Relaxed structures from a DFT study of Zn on Ga's site next to a vacancy of As in InGaAs2 (P-4m2)

They can include metastable forms and reference structures, such as a clean host or a free molecule. Learned potentials proposed many of the starting structures, and made any amorphous part.

A periodic cell (As127Ga63In64Zn), relaxed in HSE06:
255
Lattice="-16.6389 0 11.8529 16.6389 0 11.8529 0 16.6389 -11.8529" pbc="T T T"
As -0.005 14.557 -10.26
As 2.079 16.635 -7.519
In -0.009 12.51 -5.96
In -4.161 12.465 -5.912
As -0.016 10.392 -4.365
As 4.174 10.392 -4.365
As -0.017 6.252 -4.34
As -4.125 10.384 -4.31
As -8.323 14.553 -4.337
As -4.162 14.555 -4.33
As -0.004 14.568 -4.336
As 4.162 14.568 -4.336
As 8.321 14.555 -4.33
Ga 2.079 10.861 -3.242
Ga -2.051 6.259 -2.954
Ga -6.216 10.387 -2.956
Ga -10.399 14.563 -2.961
Ga -6.244 14.555 -2.964
Ga -2.084 14.562 -2.962
Ga 2.079 14.636 -2.979
Ga 6.243 14.562 -2.961
Ga -2.055 10.377 -2.908
Ga 6.213 10.377 -2.908
As -6.233 12.475 -1.596
As -2.075 12.483 -1.591
As 6.234 12.483 -1.591
As -1.799 8.312 -1.539
As 5.958 8.312 -1.539
As 2.079 12.585 -1.548
In 0.55 8.309 -0.1
In 3.609 8.309 -0.1
In -0.004 0.004 0.002
In -4.146 4.161 -0.006
In 0.001 4.15 0.019
In 4.157 4.15 0.019
In -8.254 8.318 -0.008
In -3.986 8.317 -0.017
In 8.144 8.317 -0.017
In -12.474 12.48 -0.006
In -8.314 12.479 -0.003
In -4.159 12.476 0.005
In -0.03 12.459 0.038
In 4.188 12.459 0.038
In 8.317 12.476 0.005
In 12.473 12.479 -0.003
In -4.168 16.633 0.002
In -0.008 16.636 0.006
In 4.167 16.636 0.006
In 8.327 16.633 0.002
As -4.159 2.085 1.598
As -0.006 2.072 1.611
As 4.164 2.072 1.611
As -8.305 6.241 1.591
As -4.135 6.245 1.585
As 8.293 6.244 1.585
As 0.04 6.271 1.556
As 4.119 6.271 1.556
As 0.039 10.344 1.565
As 4.119 10.344 1.565
As -12.472 10.398 1.585
As -8.305 10.398 1.589
As -4.137 10.389 1.587
As 8.295 10.389 1.587
As 12.463 10.398 1.589
As -12.476 14.557 1.593
As -8.317 14.559 1.593
As -4.161 14.554 1.601
As 0.002 14.557 1.604
As 4.156 14.557 1.604
As 8.319 14.554 1.601
As 12.475 14.56 1.593
Ga -2.046 6.258 2.932
Ga 6.205 6.258 2.932
Ga -2.051 10.377 2.939
Ga 6.209 10.377 2.939
Ga -6.238 2.084 2.966
Ga -2.082 2.081 2.971
Ga 2.079 2.078 2.971
Ga 6.24 2.081 2.971
Ga -10.391 6.239 2.958
Ga -6.223 6.245 2.956
Ga 2.079 6.204 2.964
Ga 10.382 6.245 2.956
Ga -10.391 10.392 2.951
Ga -6.225 10.391 2.958
Ga 2.079 10.431 2.973
Ga 10.384 10.391 2.958
Ga -14.56 14.566 2.952
Ga -10.396 14.564 2.96
Ga -6.242 14.554 2.97
Ga -2.08 14.553 2.971
Ga 2.079 14.559 2.979
Ga 6.239 14.552 2.971
Ga 10.401 14.554 2.97
Ga 14.555 14.564 2.959
As -2.088 -0.001 4.335
As -6.238 4.168 4.333
As -2.068 4.176 4.318
As 6.227 4.176 4.318
As -10.394 8.323 4.326
As -6.237 8.319 4.334
As -2.069 8.316 4.33
As 2.079 8.316 4.317
As 6.228 8.316 4.329
As 10.395 8.319 4.334
As -14.56 12.479 4.314
As -10.383 12.475 4.321
As -6.24 12.468 4.336
As -2.069 12.46 4.32
As 6.227 12.46 4.32
As 10.398 12.468 4.336
As 14.541 12.475 4.321
As -2.08 16.635 4.333
As 6.239 16.635 4.333
As 2.079 4.146 4.353
As 2.079 12.49 4.357
In -8.321 0.001 5.928
In -4.165 -0.001 5.93
In -0.004 0.011 5.92
In 4.163 0.011 5.92
In 8.324 -0.001 5.931
In -12.462 4.17 5.922
In -8.322 4.171 5.935
In -4.151 4.17 5.919
In -0.006 4.163 5.933
In 4.164 4.163 5.933
In 8.309 4.17 5.918
In 12.481 4.171 5.935
In -12.496 8.282 5.891
In -8.32 8.314 5.931
In -4.152 8.318 5.924
In 0.014 8.319 5.922
In 4.145 8.318 5.922
In 8.311 8.318 5.924
In 12.478 8.314 5.931
In -12.472 12.51 5.893
In -8.32 12.465 5.941
In -4.152 12.468 5.921
In -0.007 12.477 5.938
In 4.165 12.477 5.938
In 8.31 12.468 5.921
As -12.487 2.083 7.523
As -8.322 2.083 7.521
As -4.16 2.085 7.516
As -0.004 2.082 7.526
As 4.163 2.082 7.526
As 8.319 2.085 7.516
As 12.481 2.083 7.521
As -8.336 6.249 7.541
As -4.169 6.243 7.527
As -0.004 6.244 7.528
As 4.163 6.244 7.528
As 8.327 6.243 7.527
As 12.494 6.249 7.541
As -12.464 6.252 7.513
As -8.356 10.384 7.543
As -4.177 10.393 7.527
As -0.006 10.392 7.528
As 4.165 10.392 7.528
As 8.335 10.392 7.527
As -4.158 14.553 7.516
As -0.003 14.559 7.525
As 4.162 14.559 7.525
Zn -14.56 5.804 8.643
Ga -10.407 2.087 8.888
Ga -6.242 2.084 8.886
Ga -2.085 2.079 8.891
Ga 2.079 2.101 8.887
Ga 6.244 2.08 8.891
Ga 10.4 2.084 8.886
Ga 14.565 2.088 8.888
Ga -6.254 6.246 8.895
Ga -2.088 6.242 8.891
Ga 2.079 6.242 8.891
Ga 6.247 6.242 8.892
Ga 10.413 6.246 8.894
Ga -10.43 6.259 8.899
Ga -6.264 10.387 8.897
Ga -2.092 10.394 8.892
Ga 2.079 10.389 8.891
Ga 6.25 10.394 8.892
Ga 2.079 14.534 8.89
Ga -6.236 14.555 8.889
Ga -2.082 14.563 8.892
As -10.398 0.005 10.258
As -6.243 -0.001 10.253
As -2.085 -0.002 10.261
As 2.079 0.036 10.27
As 6.244 -0.001 10.261
As 10.401 0 10.254
As -14.56 4.06 10.308
As -10.414 4.165 10.256
As -6.248 4.161 10.258
As -2.087 4.159 10.258
As 2.079 4.168 10.263
As 6.246 4.159 10.258
As 10.406 4.161 10.258
As 14.572 4.166 10.256
As -6.343 8.317 10.277
As -2.119 8.318 10.267
As 2.079 8.315 10.265
As 6.277 8.318 10.267
As 10.502 8.317 10.277
As -6.247 12.475 10.256
As -2.087 12.479 10.255
As 2.079 12.463 10.26
As 6.246 12.479 10.255
As 2.079 16.594 10.266
In -8.335 4.161 11.847
In -4.226 8.318 11.845
In -0.019 8.315 11.845
In 4.177 8.315 11.845
In -0.006 12.48 11.847
In -12.477 0.004 11.855
In -8.32 0.006 11.854
In 12.479 0.006 11.854
In -4.168 4.158 11.852
In -0.007 4.154 11.851
In 4.166 4.154 11.851
In 8.327 4.158 11.852
As -4.165 2.077 13.446
As 8.324 2.077 13.446
As -4.175 6.241 13.444
As -0.008 6.236 13.442
As 4.167 6.236 13.442
As -0.008 10.398 13.438
As -8.321 2.085 13.45
As -0.002 2.078 13.451
As 4.16 2.078 13.451
Ga -6.242 2.084 14.819
Ga -2.086 2.073 14.813
Ga 2.079 2.081 14.821
Ga 6.245 2.073 14.813
Ga -2.09 6.239 14.81
Ga 2.079 6.22 14.8
Ga -2.09 10.392 14.804
Ga 2.079 10.4 14.792
As 2.079 8.316 16.147
As -10.392 -0.001 16.188
As -6.239 0 16.185
As 2.079 0.003 16.189
As 10.397 0 16.185
As -6.242 4.168 16.186
As -2.092 4.155 16.174
As 2.079 4.158 16.191
As 6.25 4.155 16.175
As -2.087 8.323 16.179
In 0.015 8.282 17.744
In -4.16 0.001 17.781
In -0.002 0.004 17.784
In 4.16 0.004 17.784
In -0.019 4.17 17.775
As 0.007 2.083 19.375
Ga 2.079 2.03 20.77
As -2.082 0.005 22.111

A periodic cell (As127Ga63In64Zn, charge +2), relaxed in DD-r2SCAN (8% exact exchange):
255
Lattice="-16.578 0 11.8196 16.578 0 11.8196 0 16.578 -11.8196" pbc="T T T"
As 0.006 14.526 -10.164
As -2.065 16.555 -7.471
As 2.055 16.556 -7.504
In 0.001 8.298 -5.914
In 0.006 12.438 -5.906
In 4.151 12.431 -5.903
In -8.307 16.574 -5.896
In -4.185 16.565 -5.869
In 4.137 16.558 -5.906
As 0.003 6.219 -4.316
As -4.143 10.36 -4.313
As 0.001 10.363 -4.315
As 4.145 10.359 -4.311
As -8.285 14.497 -4.316
As -4.143 14.487 -4.303
As -0.004 14.5 -4.306
As 4.151 14.498 -4.306
As 8.29 14.506 -4.315
Ga -6.219 10.367 -2.957
Ga -2.07 10.371 -2.958
Ga 2.072 10.369 -2.956
Ga 6.219 10.364 -2.953
Ga -10.349 14.495 -2.955
Ga 2.077 14.506 -2.951
Ga -6.221 14.504 -2.948
Ga -2.069 14.505 -2.944
Ga 6.222 14.503 -2.95
As -2.071 8.293 -1.59
As 2.076 8.291 -1.588
As -6.216 12.433 -1.591
As -2.074 12.432 -1.589
As 2.074 12.433 -1.592
As 6.218 12.433 -1.592
As -10.339 16.569 -1.607
As -6.208 16.575 -1.593
As -2.07 16.576 -1.588
As 2.076 16.576 -1.592
In 0.019 4.541 -0.301
In -4.187 4.19 0.016
In -8.292 8.296 0.002
In -4.155 8.317 -0.011
In 0.002 8.297 0.005
In 4.156 8.303 0
In 8.291 8.287 0.004
In -12.422 12.42 0
In -8.287 12.435 0.004
In -4.146 12.439 0.002
In 0.001 12.429 -0.003
In 4.147 12.437 0
In 8.286 12.427 0.002
In 12.391 16.533 0.016
In -12.36 16.563 0.033
In -8.275 16.575 0.003
In 0.005 16.574 0.001
In 4.146 16.576 0.001
In 8.274 16.571 -0.002
As -4.26 2.072 1.567
As 4.25 2.072 1.563
As -8.301 6.22 1.593
As -4.181 6.245 1.595
As 4.168 6.235 1.6
As 8.296 6.217 1.597
As -12.429 10.355 1.596
As -8.289 10.364 1.596
As -4.146 10.368 1.598
As 0.003 10.356 1.603
As 4.149 10.368 1.596
As 8.289 10.359 1.596
As 12.432 10.354 1.598
As -12.41 14.487 1.6
As -8.282 14.505 1.597
As -4.143 14.506 1.597
As 0.001 14.499 1.593
As 4.143 14.506 1.594
As 8.277 14.502 1.593
As 12.397 14.477 1.595
As 0.006 6.197 1.656
Ga -2.133 6.229 2.944
Ga -2.07 14.5 2.95
Ga 2.073 14.504 2.95
Ga 14.445 14.494 2.944
Ga -6.251 6.226 2.97
Ga 2.135 6.226 2.992
Ga 6.239 6.215 2.972
Ga -14.496 10.354 2.956
Ga -10.358 10.364 2.957
Ga -6.221 10.365 2.955
Ga -2.076 10.357 2.954
Ga 2.082 10.368 2.956
Ga 6.22 10.359 2.957
Ga 10.357 10.357 2.955
Ga 14.502 10.365 2.954
Ga -14.443 14.496 2.992
Ga -10.339 14.508 2.972
Ga -6.212 14.507 2.957
Ga 6.207 14.503 2.957
Ga 10.326 14.497 2.97
Ga -2.589 2.072 3.29
Zn 2.56 2.072 3.252
As -6.233 4.149 4.325
As 6.219 4.138 4.319
As -2.065 4.168 4.349
As 2.055 4.167 4.315
As -10.358 8.291 4.314
As -6.22 8.296 4.319
As -2.069 8.282 4.318
As 2.076 8.304 4.32
As 6.22 8.291 4.321
As 10.359 8.288 4.315
As -14.502 12.418 4.32
As -10.358 12.432 4.321
As -6.219 12.435 4.315
As -2.07 12.429 4.314
As 2.073 12.437 4.315
As 6.22 12.431 4.314
As 10.358 12.426 4.319
As 14.509 12.44 4.318
As -2.072 16.575 4.308
As 10.345 16.573 4.325
In 8.289 -0.001 5.911
In -8.307 4.149 5.924
In 8.289 4.145 5.911
In 4.137 4.164 5.913
In -12.43 8.301 5.901
In -8.292 8.296 5.912
In -4.148 8.294 5.909
In 0.006 8.285 5.913
In 4.151 8.291 5.916
In 8.291 8.289 5.914
In 12.432 8.299 5.9
In -8.287 12.433 5.914
In -4.146 12.423 5.9
In 0.001 12.425 5.905
In 4.148 12.421 5.901
In 8.286 12.426 5.912
In 12.43 12.428 5.909
In -4.143 16.574 5.898
In 0.001 16.561 5.889
In 4.142 16.575 5.902
In 0.04 0.01 5.952
In 0.04 4.134 5.952
In -4.185 4.157 5.951
As -12.423 2.072 7.496
As -8.29 2.072 7.507
As -4.147 2.072 7.517
As 0.004 2.072 7.534
As 4.147 2.072 7.49
As 8.292 2.072 7.504
As 12.428 2.072 7.494
As -12.415 6.223 7.49
As -8.285 6.226 7.503
As -4.143 6.235 7.516
As -0.004 6.222 7.513
As 4.151 6.225 7.513
As 8.29 6.216 7.505
As 12.422 6.221 7.492
As -8.289 10.363 7.506
As -4.143 10.363 7.506
As 0 10.36 7.504
As 4.145 10.364 7.509
As 8.289 10.359 7.506
As -4.156 14.502 7.492
As 0.003 14.504 7.503
As 4.163 14.5 7.49
Ga -14.482 6.252 8.833
Ga 14.49 6.255 8.831
Ga -2.088 14.468 8.831
Ga 2.096 14.47 8.833
Ga -10.355 2.072 8.871
Ga -6.224 2.072 8.877
Ga -2.075 2.072 8.884
Ga 2.095 2.072 8.876
Ga 6.215 2.072 8.858
Ga 10.358 2.072 8.862
Ga -10.349 6.228 8.864
Ga -6.221 6.219 8.872
Ga -2.069 6.217 8.876
Ga 2.077 6.217 8.868
Ga 6.222 6.22 8.87
Ga 10.355 6.226 8.864
Ga -6.219 10.355 8.863
Ga -2.07 10.351 8.861
Ga 2.072 10.353 8.864
Ga 6.219 10.358 8.867
Ga -6.223 14.497 8.864
As 6.212 0.001 10.22
As 10.349 -0.001 10.22
As -14.41 4.136 10.194
As -6.208 4.147 10.226
As -2.07 4.147 10.231
As 2.076 4.147 10.227
As 6.212 4.143 10.22
As 10.349 4.145 10.22
As 14.44 4.134 10.195
As -10.339 4.154 10.213
As -10.356 8.293 10.226
As -6.216 8.289 10.228
As -2.074 8.29 10.23
As 2.074 8.289 10.228
As 6.218 8.289 10.228
As 10.355 8.294 10.222
As -6.223 12.428 10.222
As -2.071 12.43 10.23
As 2.076 12.431 10.232
As 6.222 12.429 10.226
In 0.019 16.181 11.519
In -4.14 -0.001 11.825
In -8.274 4.148 11.822
In -4.14 4.145 11.825
In 0.005 4.148 11.821
In 4.146 4.147 11.821
In 8.274 4.152 11.818
In -4.146 8.283 11.822
In 0.001 8.294 11.817
In 4.147 8.286 11.819
In -4.155 12.406 11.808
In 0.002 12.426 11.824
In -12.36 4.159 11.853
As -8.234 2.072 13.408
As -4.125 2.072 13.414
As 0.004 2.072 13.41
As 4.133 2.072 13.411
As 8.241 2.072 13.403
As -4.143 6.217 13.416
As 0.001 6.224 13.412
As 4.143 6.217 13.414
As 0.003 10.367 13.423
Ga -10.289 2.072 14.759
Ga -6.184 2.072 14.778
Ga -2.06 2.072 14.77
Ga 2.068 2.072 14.77
Ga 6.186 2.072 14.781
Ga 10.256 2.072 14.805
Ga -6.212 6.215 14.777
Ga -2.07 6.223 14.769
Ga 2.073 6.218 14.77
Ga 6.207 6.22 14.777
As -10.359 0.006 16.138
As -6.217 0 16.136
As 2.074 -0.001 16.128
As 6.214 -0.001 16.135
As -6.217 4.144 16.136
As -2.072 4.148 16.128
As 2.074 4.146 16.128
As 6.214 4.146 16.135
As -2.07 8.294 16.134
As 2.073 8.285 16.134
In -4.143 4.148 17.718
In 4.142 4.148 17.722
In 0.001 4.161 17.709
As 0.003 2.072 19.293
Ga -2.062 2.072 20.626
Ga 2.067 2.072 20.631
As -2.138 0.011 22.015
As 2.168 0.009 22.014

A periodic cell (As127Ga63In64Zn), relaxed in DD-r2SCAN (8% exact exchange):
255
Lattice="-16.578 0 11.8196 16.578 0 11.8196 0 16.578 -11.8196" pbc="T T T"
As -0.005 14.505 -10.227
Ga -2.076 14.511 -8.868
As 2.072 16.574 -7.502
In -4.146 12.42 -5.895
In -0.008 12.464 -5.941
As -0.01 6.231 -4.317
As -4.109 10.347 -4.294
As -0.013 10.354 -4.344
As 4.156 10.354 -4.344
As -8.293 14.501 -4.322
As -4.148 14.503 -4.314
As -0.004 14.516 -4.319
As 4.147 14.516 -4.319
As 8.291 14.503 -4.314
Ga 2.072 10.815 -3.223
Ga -10.361 14.51 -2.953
Ga -6.222 14.503 -2.956
Ga -2.077 14.51 -2.953
Ga 6.22 14.51 -2.953
Ga 2.072 14.583 -2.971
Ga -2.042 6.236 -2.945
Ga -2.047 10.341 -2.901
Ga 6.19 10.341 -2.901
Ga -6.194 10.35 -2.947
As -6.212 12.431 -1.596
As -2.068 12.439 -1.59
As 6.211 12.439 -1.59
As -1.794 8.283 -1.54
As 5.937 8.283 -1.54
As 2.072 12.539 -1.546
In 0.552 8.278 -0.115
In 3.591 8.278 -0.115
In -0.004 0.004 0.002
In -4.132 4.147 -0.006
In 0.001 4.138 0.019
In 4.142 4.138 0.019
In -8.224 8.288 -0.008
In -3.971 8.288 -0.017
In 8.114 8.288 -0.017
In -12.429 12.435 -0.006
In -8.285 12.434 -0.002
In -4.145 12.432 0.005
In -0.03 12.413 0.039
In 4.173 12.413 0.039
In 8.288 12.432 0.005
In 12.428 12.434 -0.002
In -4.153 16.573 0.002
In -0.008 16.576 0.006
In 4.151 16.576 0.006
In 8.296 16.573 0.002
As -4.145 2.078 1.597
As -0.006 2.065 1.61
As 4.149 2.065 1.61
As -8.277 6.22 1.591
As -4.121 6.223 1.584
As 8.265 6.223 1.584
As 0.039 6.254 1.551
As 4.104 6.254 1.551
As 0.038 10.301 1.559
As 4.105 10.301 1.559
As -12.427 10.36 1.585
As -8.276 10.36 1.589
As -4.123 10.352 1.586
As 8.266 10.352 1.586
As 12.419 10.36 1.589
As -12.43 14.505 1.592
As -8.287 14.507 1.593
As -4.146 14.503 1.6
As 0.002 14.505 1.603
As 4.141 14.505 1.603
As 8.289 14.503 1.6
As 12.43 14.507 1.593
Ga -6.202 6.223 2.947
Ga -2.038 6.238 2.921
Ga 6.181 6.238 2.921
Ga 10.345 6.223 2.947
Ga -2.042 10.339 2.927
Ga 6.185 10.339 2.927
Ga -10.354 10.355 2.944
Ga -6.204 10.354 2.949
Ga 10.347 10.354 2.949
Ga -14.506 14.513 2.944
Ga -6.216 2.078 2.958
Ga -2.074 2.075 2.962
Ga 2.072 2.071 2.962
Ga 6.217 2.075 2.962
Ga -10.354 6.217 2.951
Ga 2.072 6.184 2.952
Ga 2.072 10.392 2.96
Ga -10.359 14.511 2.952
Ga -6.219 14.502 2.962
Ga -2.073 14.501 2.962
Ga 2.072 14.506 2.971
Ga 6.216 14.501 2.962
Ga 10.362 14.502 2.962
As -2.081 0 4.319
As 2.072 4.133 4.334
As -6.216 4.154 4.317
As -2.06 4.163 4.3
As 6.203 4.163 4.3
As -10.357 8.294 4.313
As -6.214 8.289 4.318
As -2.062 8.287 4.312
As 2.072 8.287 4.3
As 6.205 8.287 4.312
As 10.357 8.289 4.318
As -14.506 12.434 4.299
As -10.345 12.43 4.307
As -6.217 12.423 4.32
As -2.06 12.414 4.302
As 2.072 12.443 4.338
As 6.203 12.414 4.302
As 10.36 12.423 4.32
As 14.488 12.43 4.307
As -2.073 16.575 4.317
As 6.216 16.575 4.317
In -8.291 0.002 5.912
In -4.15 0 5.914
In -0.005 0.012 5.903
In 4.148 0.012 5.903
In 8.293 0 5.914
In -0.006 4.149 5.914
In 4.149 4.149 5.914
In -12.418 4.157 5.909
In -8.292 4.157 5.918
In -4.135 4.157 5.901
In 8.278 4.157 5.901
In 12.435 4.157 5.918
In -12.451 8.252 5.878
In -8.289 8.284 5.915
In -4.137 8.289 5.906
In 0.013 8.289 5.903
In 4.13 8.289 5.903
In 8.28 8.289 5.906
In 12.432 8.284 5.915
In -8.288 12.42 5.925
In -4.135 12.422 5.903
In -0.006 12.432 5.919
In 4.149 12.432 5.919
In 8.278 12.422 5.903
In -12.427 12.464 5.878
As -12.441 2.075 7.506
As -8.292 2.077 7.503
As -4.144 2.079 7.498
As -0.004 2.076 7.507
As 4.148 2.076 7.507
As 8.287 2.079 7.498
As 12.435 2.077 7.503
As -12.424 6.231 7.502
As -8.306 6.227 7.524
As -4.153 6.222 7.509
As -0.004 6.222 7.509
As 4.147 6.222 7.509
As 8.297 6.222 7.509
As 12.449 6.227 7.525
As -8.326 10.347 7.526
As -4.161 10.355 7.509
As -0.006 10.355 7.509
As 4.149 10.355 7.509
As 8.304 10.355 7.509
As -4.142 14.501 7.498
As -0.003 14.506 7.507
As 4.146 14.506 7.507
Zn -14.506 5.778 8.62
Ga -10.368 2.08 8.863
Ga -6.218 2.078 8.861
Ga -2.078 2.073 8.865
Ga 2.072 2.095 8.861
Ga 6.221 2.073 8.865
Ga 10.362 2.078 8.861
Ga 14.511 2.08 8.863
Ga -10.393 6.235 8.875
Ga -6.231 6.224 8.869
Ga -2.08 6.221 8.866
Ga 2.072 6.22 8.864
Ga 6.223 6.221 8.866
Ga 10.374 6.224 8.869
Ga -6.241 10.35 8.872
Ga -2.084 10.357 8.866
Ga 2.072 10.351 8.865
Ga 6.227 10.357 8.866
Ga -6.212 14.503 8.863
Ga -2.074 14.51 8.866
Ga 2.072 14.481 8.865
As -10.36 0.006 10.225
As -6.22 0.001 10.221
As -2.077 0 10.228
As 2.072 0.037 10.237
As 6.221 0 10.228
As 10.363 0.001 10.221
As -6.224 4.147 10.226
As -2.079 4.145 10.225
As 6.222 4.145 10.225
As 10.367 4.147 10.226
As -10.375 4.15 10.224
As 2.072 4.154 10.23
As 14.518 4.15 10.224
As -6.321 8.287 10.244
As -2.111 8.289 10.234
As 2.072 8.285 10.232
As 6.254 8.289 10.234
As 10.464 8.288 10.244
As -6.223 12.431 10.224
As -2.079 12.434 10.222
As 2.072 12.417 10.227
As 6.222 12.434 10.222
As 2.072 16.533 10.233
As -14.506 4.048 10.275
In -12.431 0.004 11.822
In -8.29 0.007 11.821
In 12.433 0.007 11.821
In -8.303 4.147 11.813
In -4.152 4.144 11.819
In -0.007 4.14 11.817
In 4.15 4.14 11.817
In 8.295 4.144 11.819
In -4.211 8.288 11.812
In -0.019 8.285 11.812
In 4.162 8.285 11.812
In -0.006 12.435 11.814
As -8.29 2.078 13.416
As -4.149 2.071 13.412
As -0.002 2.072 13.417
As 4.145 2.072 13.417
As 8.292 2.071 13.412
As -4.158 6.22 13.411
As -0.008 6.214 13.409
As 4.151 6.214 13.409
As -0.008 10.36 13.405
Ga -6.219 2.078 14.778
Ga -2.078 2.067 14.772
Ga 2.072 2.075 14.78
Ga 6.221 2.067 14.772
Ga -2.081 6.217 14.77
Ga 2.072 6.198 14.759
Ga -2.081 10.355 14.763
Ga 2.072 10.362 14.752
As -10.354 0 16.138
As -6.216 0.001 16.136
As 2.072 0.004 16.14
As 10.359 0.001 16.136
As -2.082 4.142 16.128
As 2.072 4.144 16.143
As 6.225 4.142 16.128
As -6.219 4.154 16.137
As -2.078 8.294 16.132
As 2.072 8.286 16.1
In -4.144 0.002 17.731
In -0.001 0.005 17.734
In 4.145 0.005 17.734
In -0.017 4.157 17.729
In 0.016 8.252 17.698
As 0.007 2.076 19.326
Ga 2.072 2.024 20.712
As -2.075 0.006 22.045
